Calculated properties

## silver gold oxide AgAuO₂ (P2₁/c), Sr_Ag
r²SCAN with HSE06 band edges results
charge-state transition level (+/0) referenced to the VBM: 1.73 eV
charge-state transition level (+/0) under the CBM: 0.08 eV

## zincblende indium phosphide, O_P
r²SCAN+rVV10 with HSE06 band edges results
charge-state transition level (+/0) referenced to the VBM: 0.99 eV
charge-state transition level (+/0) under the CBM: 0.42 eV
charge-state transition level (0/-) referenced to the VBM: 1.33 eV
charge-state transition level (0/-) under the CBM: 0.09 eV

## sulvanite Cu₃VS₄, N_S
r²SCAN with HSE06 band edges results
remark: further charges may be stable
charge-state transition level (0/-) referenced to the VBM: 0.91 eV
charge-state transition level (0/-) under the CBM: 1.13 eV

## Ag₂SnTeS₂ (Imm2), F_S
r²SCAN+rVV10 with HSE06 band edges results
remark: further charges may be stable
charge-state transition level (+/-) referenced to the VBM: 0.62 eV
charge-state transition level (+/-) under the CBM: 0.32 eV

## antimony sulfide (C2/m), Te_Sb, on the 4i (0.01, 0, 0.29) site
r²SCAN+rVV10 with HSE06 band edges results
charge-state transition level (+/-) referenced to the VBM: 1.00 eV
charge-state transition level (+/-) under the CBM: 0.76 eV
charge-state transition level (-/3-) referenced to the VBM: 1.24 eV
charge-state transition level (-/3-) under the CBM: 0.52 eV

## β-Ga2O3 (C2/m), vacancy of Ga next to a vacancy of O
PBE0 results
remark: v_Ga–v_O can rearrange into a lower defect; at or just beyond a band edge in HSE06
charge-state transition level (-/3-) referenced to the VBM: 4.56 eV
charge-state transition level (-/3-) under the CBM: 0.34 eV

## Mg2In2Se5 (P-3m1), In vacancy
HSE06 results
remark: further charges may be stable
charge-state transition level (+/-) referenced to the VBM: 0.59 eV
charge-state transition level (+/-) under the CBM: 0.85 eV
charge-state transition level (-/3-) referenced to the VBM: 1.30 eV
charge-state transition level (-/3-) under the CBM: 0.15 eV

## Na3As-type lithium phosphide, Si_P
HSE06 results
charge-state transition level (+/0) referenced to the VBM: 0.14 eV
charge-state transition level (+/0) under the CBM: 1.16 eV
charge-state transition level (0/-) referenced to the VBM: 0.71 eV
charge-state transition level (0/-) under the CBM: 0.59 eV